Simulation summary

According to r²SCAN+rVV10, C₅H₈F₄N₂O in #15 has a hole effective mass m_h* at 4° from [001] of 15 m_e, a hole effective mass along the b axis of 15 m_e and a hole eff. mass (4° from bc-plane normal) of 18 m_e.

At the r²SCAN level, Na₃Sc₂TcO₆ in #12 shows a hole effective mass along the b axis of 4.5 m_e and a hole eff. mass (6° from bc-plane normal) of 25 m_e.

At the r²SCAN level, Ba₂CeThO₆ in #14 shows a hole effective mass along the b axis of 1.3 m_e, a hole mass 7° off the a-axis of 1.6 m_e and an effective mass of holes at 7° to the ab-plane normal of 2.5 m_e.

At the r²SCAN+rVV10 level, RbNa2YCl6 in R3 shows a hole eff. mass (ab plane) of 5.6 m_e and a m_h* along c of 22 m_e.

At the r²SCAN level, Ba₃Ca(CN₂)N₂ in #62 shows an a-axis hole mass m_h,a of 9.3 m_e, a hole effective mass along the b axis of 11 m_e and a m_h* along c of 20 m_e.

According to r²SCAN+rVV10, C10H8N2O4S in P-1 has a hole eff. mass (8° from bc-plane normal) of 2.5 m_e, an effective mass of holes at 4° to the b-axis of 5.5 m_e and an effective mass of holes at 4° to the ab-plane normal of 42 m_e.

At the r²SCAN+rVV10 level, C₈H₇N₃ in #14 shows a hole mass 2° off the a-axis of 3.4 m_e and an effective mass of holes at 2° to the ab-plane normal of 14 m_e.

According to r²SCAN+rVV10, Ag₃TcCl₇ in #8 has a hole effective mass along the b axis of 1.8 m_e, a hole effective mass at 10° from [101] of 3.9 m_e and a hole effective mass at 7° from [101̄] of 6.3 m_e.

According to r²SCAN, RhPSe in #61 has a hole effective mass along the b axis of 0.31 m_e, a m_h* along c of 0.68 m_e and an a-axis hole mass m_h,a of 0.94 m_e.

According to r²SCAN+rVV10, Cs₂PdCrS₄ in #70 has an a-axis hole mass m_h,a of 1.1 m_e, a hole effective mass along the b axis of 3.1 m_e and a m_h* along c of 3.2 m_e.

At the r²SCAN+U+rVV10 level, K₂VCl₆ in #58 shows a m_h* along c of 2.5 m_e, an a-axis hole mass m_h,a of 4.1 m_e and a hole effective mass along the b axis of 5.2 m_e.

At the r²SCAN+rVV10 level, C₂₈H₂₈N₂O₈ in #2 shows an effective mass of holes at 19° to the b-axis of 0.62 m_e and a hole mass 2° off the a-axis of 2.6 m_e.

At the r²SCAN level, xonotlite (Ca₆Si₆O₁₇(OH)₂) in #2 shows a hole effective mass m_h* at 2° from [001] of 1.2 m_e and a hole mass 4° off the (010) normal of 40 m_e.

At the r²SCAN+rVV10 level, AgTcBr₅ in #15 shows a hole eff. mass (14° from bc-plane normal) of 1.6 m_e, a hole effective mass along the b axis of 1.9 m_e and a hole effective mass m_h* at 14° from [001] of 7.8 m_e.

According to r²SCAN+rVV10, C₂₄H₂₆N₂O₂Si₂ in #2 has a hole effective mass at 15° from [101] of 1.7 m_e, a hole effective mass at 20° from [101̄] of 3.4 m_e and a hole mass 4° off the (010) normal of 16 m_e.

According to r²SCAN+U+rVV10, AgCo2F12 in P-1 has a hole eff. mass (9° from bc-plane normal) of 4.2 m_e, a hole effective mass at 24° from [011̄] of 13 m_e and a hole effective mass at 10° from [011] of 23 m_e.

According to r²SCAN, NaAgTcCl₆ in #163 has a hole eff. mass (ab plane) of 5.0 m_e and a m_h* along c of 3.1 m_e.

According to r²SCAN+rVV10, RbCuHfSe3 in P21/m has a hole effective mass along the b axis of 0.35 m_e and an effective mass of holes in the [101] direction of 1.4 m_e.

According to r²SCAN+U, RbYMnWO₆ in #4 has a hole effective mass along the b axis of 1.8 m_e.

According to r²SCAN, PbBiO(PO₄) in #2 has a hole effective mass at 19° from [11̄1̄] of 1.8 m_e, a hole effective mass m_h* at 19° from [001] of 4.4 m_e and a hole effective mass at 22° from [111] of 8.5 m_e.

According to r²SCAN+U, AuV2O6 in C2/c has a hole eff. mass (4° from bc-plane normal) of 0.54 m_e, a hole effective mass m_h* at 4° from [001] of 4.3 m_e and a hole effective mass along the b axis of 6.6 m_e.

According to r²SCAN+U, NiGa(BO₃)₂ in #2 has an effective mass of holes at 11° to the b-axis of 2.0 m_e, a hole effective mass m_h* at 10° from [001] of 3.0 m_e and a hole eff. mass (2° from bc-plane normal) of 6.7 m_e.

At the r²SCAN+U level, BaNd₂NiO₅ in #71 shows an a-axis hole mass m_h,a of 0.82 m_e, a m_h* along c of 3.6 m_e and a hole effective mass along the b axis of 15 m_e.

According to r²SCAN, MgV2O6 in Amm2 has an a-axis hole mass m_h,a of 1.4 m_e, a m_h* along c of 12 m_e and a hole effective mass along the b axis of 37 m_e.

At the r²SCAN+rVV10 level, Cs₂NaGdSb₂ in #72 shows a m_h* along c of 0.69 m_e, an a-axis hole mass m_h,a of 0.92 m_e and a hole effective mass along the b axis of 16 m_e.

At the r²SCAN level, γ-Na2BeF4 in Pnma shows a hole effective mass along the b axis of 8.8 m_e and an a-axis hole mass m_h,a of 17 m_e.

According to r²SCAN+rVV10, Y₄Te₃Se₂S₂ in #12 has a hole effective mass at 13° from [101] of 0.89 m_e, a hole effective mass along the b axis of 1.1 m_e and a hole effective mass at 12° from [101̄] of 1.7 m_e.

According to r²SCAN, LaCuSeS in #14 has a hole effective mass at 7° from [101] of 0.25 m_e, a hole effective mass at 12° from [101̄] of 1.0 m_e and a hole effective mass along the b axis of 1.5 m_e.

At the r²SCAN+rVV10 level, CsHoS2 in R-3m shows a hole eff. mass (ab plane) of 0.65 m_e and a m_h* along c of 4.8 m_e.

According to r²SCAN, NaBa₄B₁₀O₁₈ClF₂ in #14 has a hole mass 6° off the a-axis of 3.1 m_e, a hole effective mass along the b axis of 8.0 m_e and an effective mass of holes at 6° to the ab-plane normal of 18 m_e.

According to r²SCAN+U+rVV10, Cs2VBr5 in I4mm has a hole eff. mass (ab plane) of 6.1 m_e and a m_h* along c of 26 m_e.

According to r²SCAN+U, CuMnSbO₆ in #102 has a hole eff. mass (ab plane) of 1.6 m_e and a m_h* along c of 1.8 m_e.